Computed values

Formula, System, Theory, Radial distance R of the 4 nearest Al atoms from C [Å], Longitudinal force constant Φ_L(C–Al) for the 4 Al atoms nearest to C [eV/Å²]
zincblende aluminium arsenide, "substitutional C impurity at the As site, in the q = -1 charge state", r2SCAN, 2.02, 7.0